Relaxed structures from a DFT study of these cases:
- MoCl5 adsorbed on a full inhibitor layer of butylphosphonic acid (bound by BuPO3H2 → PC4H10O3* + ½ H2; 4.8 per nm²) on bare Pt(111)
- the reaction [C4H9O3P]H* + MoCl5 → [C4H9O3P]MoCl4* + HCl at a full inhibitor layer of butylphosphonic acid (bound by BuPO3H2 → PC4H10O3* + ½ H2; 4.8 per nm²) on bare Pt(111)
- the reaction MoCl5 → MoCl4* + Cl* at a full inhibitor layer of butylphosphonic acid (bound by BuPO3H2 → PC4H10O3* + ½ H2; 4.8 per nm²) on bare Pt(111)
- MoCl5 adsorbed on a full inhibitor layer of butylphosphonic acid (bound by BuPO3H2 → PC4H10O3* + ½ H2; 4.8 per nm²), less one molecule per cell, on bare Pt(111)
- the reaction MoCl5 → MoCl4* + Cl* at a full inhibitor layer of butylphosphonic acid (bound by BuPO3H2 → PC4H10O3* + ½ H2; 4.8 per nm²), less one molecule per cell, on bare Pt(111)

They can include metastable forms and reference structures, such as a clean host or a free molecule. Learned potentials proposed many of the starting structures, and made any amorphous part.

A slab (C32Cl5H80MoO24P8Pt100, net moment 1 μB), relaxed in r2SCAN+rVV10 with the first 50 atoms held:
250
Lattice="13.878 0 0 -6.939 12.0187 0 0 0 32.5" pbc="T T F"
Pt 0 1.602 6
Pt 2.776 1.602 6
Pt 5.551 1.602 6
Pt 8.327 1.602 6
Pt 11.102 1.602 6
Pt -1.388 4.006 6
Pt 1.388 4.006 6
Pt 4.163 4.006 6
Pt 6.939 4.006 6
Pt 9.715 4.006 6
Pt -2.776 6.41 6
Pt 0 6.41 6
Pt 2.776 6.41 6
Pt 5.551 6.41 6
Pt 8.327 6.41 6
Pt -4.163 8.814 6
Pt -1.388 8.814 6
Pt 1.388 8.814 6
Pt 4.163 8.814 6
Pt 6.939 8.814 6
Pt -5.551 11.217 6
Pt -2.776 11.217 6
Pt 0 11.217 6
Pt 2.776 11.217 6
Pt 5.551 11.217 6
Pt 1.388 0.801 8.266
Pt 4.163 0.801 8.266
Pt 6.939 0.801 8.266
Pt 9.715 0.801 8.266
Pt 12.49 0.801 8.266
Pt 0 3.205 8.266
Pt 2.776 3.205 8.266
Pt 5.551 3.205 8.266
Pt 8.327 3.205 8.266
Pt 11.102 3.205 8.266
Pt -1.388 5.609 8.266
Pt 1.388 5.609 8.266
Pt 4.163 5.609 8.266
Pt 6.939 5.609 8.266
Pt 9.715 5.609 8.266
Pt -2.776 8.012 8.266
Pt 0 8.012 8.266
Pt 2.776 8.012 8.266
Pt 5.551 8.012 8.266
Pt 8.327 8.012 8.266
Pt -4.163 10.416 8.266
Pt -1.388 10.416 8.266
Pt 1.388 10.416 8.266
Pt 4.163 10.416 8.266
Pt 6.939 10.416 8.266
Pt 0.019 0.029 10.516
Pt 2.792 0.009 10.537
Pt 8.32 0.015 10.523
Pt -1.363 2.402 10.534
Pt 4.161 2.406 10.525
Pt 6.958 2.39 10.533
Pt 9.708 2.394 10.507
Pt -2.757 4.813 10.511
Pt 0.029 4.802 10.541
Pt 5.533 4.791 10.512
Pt 8.326 4.822 10.483
Pt -4.142 7.215 10.529
Pt -1.406 7.201 10.533
Pt 1.376 7.218 10.523
Pt 4.155 7.198 10.484
Pt 6.945 7.236 10.521
Pt -2.778 9.637 10.533
Pt 0.008 9.603 10.533
Pt 2.76 9.605 10.511
Pt 5.575 9.606 10.52
Pt 8.322 9.618 10.523
Pt -1.401 12.004 10.52
Pt 4.17 12.01 10.48
Pt 1.373 2.424 10.597
Pt 2.773 4.769 10.577
Pt 11.1 1.6 12.742
Pt 9.717 3.992 12.735
Pt 2.784 6.408 12.744
Pt 4.163 8.803 12.741
Pt 2.786 11.212 12.75
Pt 5.534 11.208 12.745
Pt 2.755 1.633 12.784
Pt 5.56 1.597 12.759
Pt -1.41 4.001 12.78
Pt 6.966 4.016 12.752
Pt -0.026 6.424 12.778
Pt 5.558 6.416 12.75
Pt 8.308 6.415 12.762
Pt -4.168 8.82 12.777
Pt -1.402 8.814 12.777
Pt -5.552 11.218 12.76
Pt 0.006 11.22 12.763
Pt -0.023 1.57 12.997
Pt 8.33 1.6 12.983
Pt 4.206 3.997 12.96
Pt 1.336 4.059 13.048
Pt -2.805 6.395 12.965
Pt 1.389 8.814 12.955
Pt 6.934 8.823 12.988
Pt -2.778 11.23 12.992
C -0.074 1.241 15.037
C 8.666 1.607 15.023
C 4.512 3.865 15.003
C -3.09 6.166 14.998
C 1.605 8.902 15.008
C -2.612 11.349 15.05
H 9.707 1.934 15.118
C 1.414 4.438 15.082
H 9.844 5.621 15.114
C 6.988 8.958 15.05
H -0.008 0.159 15.191
H 5.372 3.216 15.162
H 2.34 4.998 15.183
H 0.038 6.108 15.24
H -3.786 8.19 15.213
H 2.608 9.31 15.174
H 5.365 10.392 15.215
H 0.381 10.677 15.154
H -1.65 11.845 15.218
H 8.616 0.56 15.343
H 3.013 1.027 15.278
H -2.281 5.523 15.349
H 4.024 5.961 15.329
H 7.841 9.613 15.262
H 0.866 1.677 15.378
H -1.558 2.787 15.382
H 3.63 3.342 15.375
H 7.574 3.447 15.388
H 1.595 7.867 15.362
H 7.233 7.951 15.407
H -2.529 10.315 15.399
H 1.555 3.454 15.54
H 5.721 5.577 15.514
H 11.759 1.159 15.723
C 4.71 5.192 15.711
H 4.926 8.746 15.652
C 5.734 9.487 15.724
C 0.569 9.748 15.717
C 3.228 0.071 15.78
C 12.63 1.822 15.803
C 0.331 5.205 15.806
C -3.147 7.471 15.752
H -2.152 7.931 15.803
H -0.394 9.225 15.754
H -4.647 11.519 15.761
C 7.779 2.487 15.882
H -0.575 4.603 15.922
H 6.81 2.003 16.054
H 9.375 3.369 17.004
H 1.731 6.275 17.042
H 9.156 6.804 17.049
H 1.957 10.722 17.031
C -3.739 7.275 17.145
C 1.046 10.123 17.119
C 3.652 0.362 17.225
H 4.52 1.032 17.206
C 8.499 2.746 17.211
C 4.487 5.034 17.214
C 0.858 5.63 17.185
H -4.37 9.338 17.172
C 6.027 9.824 17.189
H 6.764 10.635 17.23
C -0.834 2.019 17.264
H 0.057 2.653 17.279
H -0.277 11.827 17.333
H 3.512 4.572 17.391
H -0.54 7.261 17.507
H 4.296 11.098 17.532
H 8.871 1.793 17.599
H 2.133 1.872 17.573
H 5.215 4.331 17.623
H 5.431 6.947 17.636
H -0.54 1.063 17.707
H 11.609 3.594 17.657
H 1.202 4.746 17.732
H -3.139 6.59 17.75
H 3.67 6.983 17.685
H 6.499 8.965 17.671
H 1.316 9.221 17.677
H -2.959 11.453 17.703
C -3.889 8.618 17.846
H 7.259 4.381 17.913
C 4.546 6.376 17.94
C -0.002 10.925 17.891
C -0.187 6.358 18.02
H 4.046 9.416 17.993
C 4.785 10.225 17.983
H -0.918 10.342 18.036
C 2.544 0.986 18.07
C 11.973 2.674 18.131
H -2.918 9.038 18.128
H 1.722 0.283 18.235
H -1.065 5.725 18.184
H 11.104 2.025 18.266
C 7.636 3.418 18.276
H 6.773 2.801 18.553
O 7.875 7.589 19.011
O 8.845 0.149 19.346
P -4.886 8.607 19.324
O -5.443 10.074 19.345
O 4.184 2.613 19.447
O 9.578 4.871 19.494
P 0.583 11.465 19.502
H 7.198 7.168 19.641
O 1.43 7.944 19.576
P 3.154 1.557 19.662
O 0.197 3.441 19.667
P 4.636 6.208 19.735
P 0.344 6.895 19.657
P 5.154 10.663 19.697
O 6.09 11.82 19.748
P -1.296 3.14 19.773
P 8.558 3.806 19.777
H 4.045 4.008 19.885
H 8.998 1.626 19.984
H 10.861 4.604 19.961
H 3.096 11.41 20.028
O 6.526 0.484 20.097
H 2.936 7.594 20.122
H 0.976 9.369 20.127
H 1.237 2.506 20.236
O -2.002 4.429 20.234
H 0.557 4.759 20.202
O 3.828 4.977 20.176
O 6.07 6.244 20.182
H -5.708 10.401 20.237
H 5.6 0.238 20.319
O 9.286 2.53 20.287
O -0.943 7.561 20.26
O 3.836 0.301 20.372
O 3.902 7.452 20.362
O 5.808 9.416 20.398
O 3.797 10.822 20.444
H 12.616 1.089 20.469
O 0.821 5.707 20.505
O 0.621 10.251 20.46
O 1.963 1.883 20.591
O -4.071 8.304 20.557
H 5.148 8.735 20.64
H 6.974 4.971 20.718
O 12.299 2.003 20.782
O 7.528 4.164 20.889
H -1.459 7.065 20.928
H -3.671 11.837 21.017
Cl -2.059 9.827 22.174
Cl -5.153 10.746 22.275
Cl 7.859 7.614 22.633
Mo -3.974 8.634 22.61
Cl -2.818 6.628 22.693
Cl -3.861 8.959 24.826

A slab (C32Cl5H80MoO24P8Pt100, net moment 1 μB), relaxed in r2SCAN+rVV10 with the first 50 atoms held:
250
Lattice="13.878 0 0 -6.939 12.0187 0 0 0 32.5" pbc="T T F"
Pt 0 1.602 6
Pt 2.776 1.602 6
Pt 5.551 1.602 6
Pt 8.327 1.602 6
Pt 11.102 1.602 6
Pt -1.388 4.006 6
Pt 1.388 4.006 6
Pt 4.163 4.006 6
Pt 6.939 4.006 6
Pt 9.715 4.006 6
Pt -2.776 6.41 6
Pt 0 6.41 6
Pt 2.776 6.41 6
Pt 5.551 6.41 6
Pt 8.327 6.41 6
Pt -4.163 8.814 6
Pt -1.388 8.814 6
Pt 1.388 8.814 6
Pt 4.163 8.814 6
Pt 6.939 8.814 6
Pt -5.551 11.217 6
Pt -2.776 11.217 6
Pt 0 11.217 6
Pt 2.776 11.217 6
Pt 5.551 11.217 6
Pt 1.388 0.801 8.266
Pt 4.163 0.801 8.266
Pt 6.939 0.801 8.266
Pt 9.715 0.801 8.266
Pt 12.49 0.801 8.266
Pt 0 3.205 8.266
Pt 2.776 3.205 8.266
Pt 5.551 3.205 8.266
Pt 8.327 3.205 8.266
Pt 11.102 3.205 8.266
Pt -1.388 5.609 8.266
Pt 1.388 5.609 8.266
Pt 4.163 5.609 8.266
Pt 6.939 5.609 8.266
Pt 9.715 5.609 8.266
Pt -2.776 8.012 8.266
Pt 0 8.012 8.266
Pt 2.776 8.012 8.266
Pt 5.551 8.012 8.266
Pt 8.327 8.012 8.266
Pt -4.163 10.416 8.266
Pt -1.388 10.416 8.266
Pt 1.388 10.416 8.266
Pt 4.163 10.416 8.266
Pt 6.939 10.416 8.266
Pt 0.014 0.034 10.519
Pt 2.784 0.009 10.537
Pt 8.322 0.009 10.512
Pt -1.372 2.407 10.54
Pt 4.146 2.409 10.517
Pt 6.948 2.395 10.509
Pt 9.703 2.394 10.515
Pt -2.754 4.819 10.516
Pt 0.031 4.8 10.549
Pt 5.524 4.798 10.508
Pt 8.33 4.826 10.479
Pt -4.137 7.216 10.532
Pt -1.402 7.197 10.539
Pt 1.38 7.213 10.529
Pt 4.154 7.2 10.485
Pt 6.946 7.236 10.521
Pt -2.781 9.635 10.533
Pt 0.009 9.592 10.525
Pt 2.764 9.604 10.512
Pt 5.577 9.609 10.524
Pt 8.32 9.619 10.525
Pt -1.406 11.998 10.508
Pt 4.171 12.014 10.485
Pt 1.364 2.426 10.603
Pt 2.772 4.769 10.589
Pt 5.546 1.589 12.723
Pt 6.967 4.025 12.725
Pt 9.724 4 12.737
Pt 4.166 8.803 12.742
Pt -0.002 11.208 12.741
Pt 2.742 1.633 12.787
Pt 11.083 1.606 12.762
Pt -1.408 4.012 12.79
Pt -0.018 6.423 12.789
Pt 2.793 6.407 12.756
Pt 5.559 6.417 12.752
Pt 8.314 6.418 12.762
Pt -4.172 8.823 12.779
Pt -1.401 8.813 12.777
Pt -5.567 11.224 12.765
Pt 2.789 11.214 12.751
Pt 5.53 11.213 12.752
Pt 8.313 1.592 12.93
Pt -0.039 1.582 13.004
Pt 4.225 3.984 12.979
Pt -2.802 6.414 12.995
Pt 1.394 8.817 12.959
Pt 6.938 8.82 12.989
Pt -2.79 11.228 12.981
Pt 1.357 4.063 13.073
C -0.163 1.309 15.048
C 8.14 1.546 14.982
C 4.629 3.78 15.006
C -3.082 6.26 15.038
C 1.603 8.958 15.011
C -2.643 11.366 15.038
H 5.474 3.094 15.126
C 1.492 4.436 15.109
C 6.996 8.898 15.053
H 0.354 10.719 15.101
H 13.698 0.229 15.231
H 7.139 1.151 15.192
H 7.684 3.651 15.213
H 2.443 4.957 15.205
H 9.849 5.722 15.163
H 0.184 6.156 15.236
H 2.601 9.381 15.172
H 5.327 10.267 15.222
H -1.714 11.919 15.215
H 8.877 0.815 15.332
H 2.885 0.966 15.254
H -1.517 2.981 15.322
H -3.774 8.293 15.256
H 7.826 9.575 15.288
H 0.797 1.687 15.402
H 3.743 3.28 15.405
H -2.274 5.618 15.399
H 4.212 5.875 15.377
H 1.603 7.931 15.391
H 7.271 7.889 15.384
H -2.501 10.341 15.393
H 9.363 3.232 15.517
H 5.906 5.453 15.499
H 1.596 3.448 15.568
H 4.938 8.601 15.625
H 11.641 1.418 15.657
C 8.332 2.882 15.661
C 4.895 5.089 15.728
H -0.402 9.275 15.74
C 5.718 9.367 15.722
C 0.553 9.81 15.692
H -4.695 11.418 15.716
C 3.148 0.022 15.756
C 12.568 1.998 15.767
C 0.435 5.252 15.819
C -3.13 7.573 15.788
H -2.134 8.028 15.829
H -0.496 4.689 15.921
H 1.9 10.868 16.983
H 1.843 6.288 17.089
H 9.169 6.949 17.092
C 1.012 10.237 17.085
C 3.527 0.333 17.209
H 4.316 1.095 17.21
C -0.943 2.181 17.242
C 8.033 2.771 17.155
C 4.698 4.923 17.236
C 0.936 5.683 17.207
C -3.705 7.372 17.19
C 5.961 9.701 17.196
H 6.982 2.497 17.312
H -0.013 2.755 17.293
H 6.683 10.523 17.262
H -0.363 11.905 17.264
H 3.726 4.454 17.41
H -0.427 7.358 17.357
H -4.278 9.45 17.363
H 4.173 10.912 17.391
H 1.815 1.623 17.524
H 3.987 6.936 17.547
H 8.628 1.953 17.573
H -2.234 3.883 17.571
H 9.347 4.422 17.597
H 7.649 4.867 17.617
H 13.139 1.211 17.704
H 5.434 4.227 17.652
H 6.425 8.849 17.702
H 1.315 9.36 17.665
H -2.986 11.46 17.679
H 1.218 4.805 17.797
H -3.116 6.64 17.755
C -0.068 11.018 17.834
C 8.351 4.069 17.886
C -0.13 6.481 17.946
H 5.716 6.751 17.861
C 4.674 10.092 17.922
C 2.342 0.816 18.044
C 4.742 6.261 17.97
C -3.786 8.683 17.971
H 3.968 9.255 17.958
H -0.966 10.407 17.975
H 10.94 2.358 18.109
C 11.874 2.923 18.051
H -1.034 5.879 18.084
H 1.621 0.015 18.231
H -2.789 9.043 18.238
O 8.735 0.284 19.322
O 3.722 2.7 19.374
O 8.214 7.306 19.405
P -4.741 8.535 19.489
O -5.647 9.809 19.464
P 0.476 11.582 19.45
P 2.86 1.513 19.617
P 0.268 7.117 19.582
O 1.443 8.072 19.59
P 4.948 10.68 19.602
O 5.788 11.905 19.592
P -1.461 3.29 19.742
O 0.018 3.625 19.727
P 8.38 3.927 19.682
H 3.418 4.126 19.73
P 4.418 6.084 19.739
H 8.958 1.772 19.817
H 8.578 6.401 19.823
O 3.209 5.12 19.874
O -1.076 7.881 19.872
O 6.385 0.566 20.034
O 9.268 2.701 20.033
H 2.914 11.435 19.96
H 2.926 7.691 20.05
H 0.997 9.516 20.078
H 7.448 9.766 20.059
H 5.455 0.322 20.238
O 6.96 3.669 20.201
O 9.092 5.143 20.233
O 3.893 7.483 20.248
H 12.364 1.186 20.316
H 1.004 2.482 20.256
O -2.18 4.57 20.251
H 10.712 4.677 20.339
H 0.315 5.033 20.302
O 3.576 10.763 20.323
O 3.681 0.366 20.355
H 6.37 4.52 20.358
O 5.708 9.538 20.394
O 0.552 10.363 20.402
O 1.615 1.724 20.52
O 5.652 5.731 20.484
O 0.502 5.985 20.596
H 5.161 8.734 20.551
O 12.081 2.099 20.666
H -1.207 8.311 20.747
O -3.814 8.502 20.684
H -3.755 11.861 21.039
Cl -1.771 9.677 22.352
Cl -4.874 10.792 22.402
Cl 7.922 7.739 22.622
Cl -2.885 6.59 22.826
Mo -3.859 8.654 22.754
Cl -3.763 8.977 24.957

A slab (C32H80O24P8Pt100), relaxed in r2SCAN+rVV10 with the first 50 atoms held:
244
Lattice="13.878 0 0 -6.939 12.0187 0 0 0 27.5" pbc="T T F"
Pt 0 1.602 6
Pt 2.776 1.602 6
Pt 5.551 1.602 6
Pt 8.327 1.602 6
Pt 11.102 1.602 6
Pt -1.388 4.006 6
Pt 1.388 4.006 6
Pt 4.163 4.006 6
Pt 6.939 4.006 6
Pt 9.715 4.006 6
Pt -2.776 6.41 6
Pt 0 6.41 6
Pt 2.776 6.41 6
Pt 5.551 6.41 6
Pt 8.327 6.41 6
Pt -4.163 8.814 6
Pt -1.388 8.814 6
Pt 1.388 8.814 6
Pt 4.163 8.814 6
Pt 6.939 8.814 6
Pt -5.551 11.217 6
Pt -2.776 11.217 6
Pt 0 11.217 6
Pt 2.776 11.217 6
Pt 5.551 11.217 6
Pt 1.388 0.801 8.266
Pt 4.163 0.801 8.266
Pt 6.939 0.801 8.266
Pt 9.715 0.801 8.266
Pt 12.49 0.801 8.266
Pt 0 3.205 8.266
Pt 2.776 3.205 8.266
Pt 5.551 3.205 8.266
Pt 8.327 3.205 8.266
Pt 11.102 3.205 8.266
Pt -1.388 5.609 8.266
Pt 1.388 5.609 8.266
Pt 4.163 5.609 8.266
Pt 6.939 5.609 8.266
Pt 9.715 5.609 8.266
Pt -2.776 8.012 8.266
Pt 0 8.012 8.266
Pt 2.776 8.012 8.266
Pt 5.551 8.012 8.266
Pt 8.327 8.012 8.266
Pt -4.163 10.416 8.266
Pt -1.388 10.416 8.266
Pt 1.388 10.416 8.266
Pt 4.163 10.416 8.266
Pt 6.939 10.416 8.266
Pt 0.012 0.034 10.518
Pt 2.786 0.008 10.535
Pt 8.324 0.009 10.513
Pt -1.374 2.41 10.54
Pt 4.147 2.409 10.516
Pt 6.95 2.396 10.509
Pt 9.703 2.397 10.517
Pt -2.755 4.823 10.519
Pt 0.03 4.801 10.549
Pt 5.525 4.799 10.508
Pt 8.331 4.826 10.48
Pt -4.136 7.217 10.533
Pt -1.402 7.198 10.542
Pt 1.379 7.214 10.53
Pt 4.156 7.201 10.486
Pt 6.947 7.237 10.521
Pt -2.778 9.635 10.533
Pt 0.01 9.592 10.527
Pt 2.765 9.604 10.513
Pt 5.577 9.609 10.525
Pt 8.322 9.62 10.524
Pt -1.403 11.998 10.508
Pt 4.171 12.016 10.485
Pt 1.362 2.426 10.599
Pt 2.773 4.77 10.587
Pt 5.55 1.589 12.721
Pt 6.97 4.025 12.727
Pt 9.724 4.005 12.742
Pt 4.169 8.805 12.746
Pt 0.002 11.207 12.744
Pt 2.741 1.634 12.782
Pt 11.081 1.608 12.762
Pt -1.411 4.018 12.791
Pt -0.019 6.426 12.791
Pt 2.795 6.409 12.755
Pt 5.56 6.418 12.754
Pt 8.314 6.419 12.763
Pt -4.169 8.827 12.778
Pt -1.398 8.815 12.783
Pt -5.567 11.227 12.762
Pt 2.79 11.214 12.752
Pt 5.531 11.212 12.754
Pt 8.315 1.592 12.933
Pt -0.043 1.584 13
Pt 4.227 3.982 12.973
Pt -2.807 6.423 13.01
Pt 1.395 8.819 12.963
Pt 6.94 8.821 12.987
Pt -2.786 11.232 12.977
Pt 1.357 4.061 13.058
C -0.187 1.319 15.044
C 8.145 1.54 14.986
C 4.623 3.766 15
C 7.042 8.902 15.049
C 1.615 8.957 15.014
C -2.646 11.392 15.032
H 5.468 3.08 15.121
C 1.491 4.425 15.094
C -3.097 6.303 15.057
H 0.362 10.718 15.126
H 13.665 0.24 15.23
H 2.905 1.019 15.205
H 7.15 1.131 15.198
H 7.673 3.641 15.214
H 2.443 4.941 15.196
H 9.876 5.699 15.186
H 0.195 6.153 15.204
H -3.941 8.285 15.237
H 2.615 9.377 15.167
H -1.707 11.928 15.211
H 8.892 0.817 15.333
H -1.536 2.999 15.294
H 7.872 9.586 15.26
H 5.369 10.26 15.252
H 0.772 1.692 15.406
H 3.735 3.263 15.389
H -2.245 5.733 15.436
H 4.207 5.861 15.364
H 1.616 7.93 15.391
H 7.332 7.897 15.377
H -2.53 10.369 15.401
H 9.352 3.235 15.533
H 5.897 5.434 15.514
H 11.612 1.442 15.631
H 1.586 3.435 15.551
C 3.15 0.08 15.728
C 12.54 2.018 15.748
C 8.322 2.877 15.668
C 4.881 5.073 15.727
H 5.002 8.596 15.681
C 5.78 9.367 15.748
C 0.574 9.809 15.712
H -4.7 11.488 15.691
C 0.433 5.247 15.792
C -3.245 7.625 15.78
H -2.285 8.154 15.807
H -0.378 9.271 15.778
H -0.504 4.692 15.884
H 1.927 10.895 16.974
H 1.842 6.264 17.075
H 9.139 6.89 17.145
C 1.066 10.23 17.097
C 3.517 0.412 17.179
H 4.318 1.161 17.183
C -0.988 2.213 17.226
C 8.01 2.764 17.159
C 4.662 4.914 17.232
C 0.92 5.683 17.184
C -3.783 7.421 17.2
C 6.06 9.717 17.213
H 6.78 10.545 17.249
H 6.96 2.482 17.306
H -0.05 2.773 17.282
H -0.407 7.385 17.261
H 3.687 4.446 17.397
H -4.751 9.347 17.438
H 4.279 10.936 17.434
H -0.376 11.83 17.351
H 1.857 1.776 17.474
H -2.246 3.947 17.525
H 3.929 6.922 17.524
H 8.606 1.949 17.582
H 9.306 4.428 17.607
H 7.603 4.854 17.62
H 13.076 1.245 17.702
H 5.394 4.224 17.664
H 6.535 8.87 17.722
H 1.418 9.355 17.65
H -3.016 11.54 17.667
H 1.167 4.808 17.792
H -3.104 6.775 17.77
H 5.661 6.759 17.83
C 8.313 4.064 17.892
C -0.138 6.523 17.885
C -3.991 8.74 17.942
C -0.013 10.954 17.902
C 2.327 0.929 17.985
C 11.832 2.984 18.013
H -1.059 5.942 18.018
C 4.692 6.26 17.951
H -3.062 9.321 17.96
H 4.081 9.283 18.014
C 4.788 10.117 17.958
H 1.556 0.16 18.111
H 10.885 2.44 18.061
H -0.87 10.297 18.086
O 8.811 0.268 19.33
O 3.746 2.674 19.501
P 0.211 7.229 19.51
O 1.46 8.087 19.516
P 0.561 11.56 19.495
P 2.807 1.531 19.611
P 5.111 10.702 19.629
O 5.978 11.91 19.611
P -1.509 3.336 19.709
O -0.036 3.688 19.7
P 8.342 3.927 19.689
P 4.385 6.107 19.725
O 8.213 7.47 19.667
P -4.479 8.474 19.661
H 8.964 1.769 19.81
H 3.395 4.155 19.794
O -0.973 8.191 19.759
O 3.171 5.143 19.884
O 6.457 0.568 20.04
O 9.237 2.705 20.039
H 8.495 6.524 19.962
H 2.906 7.723 19.997
H 3.066 11.449 19.993
H -1.921 7.999 20.122
O -5.126 9.864 20.11
H 0.94 2.537 20.196
O 6.919 3.655 20.202
O -2.256 4.583 20.248
O 9.04 5.143 20.243
O 3.877 7.515 20.212
H 1.003 9.52 20.174
O 3.541 0.3 20.319
H 5.55 0.291 20.257
H 12.438 1.225 20.277
H 6.333 4.502 20.348
H 10.63 4.7 20.316
H 0.205 5.16 20.272
O 5.872 9.541 20.394
H 7.807 9.792 20.355
O 3.752 10.819 20.373
O 1.527 1.755 20.458
O 5.625 5.744 20.455
O -3.321 8.083 20.498
H 5.317 8.748 20.55
O 0.649 10.398 20.512
H -3.981 11.554 20.487
O 12.057 2.107 20.598
O 0.285 6.115 20.576
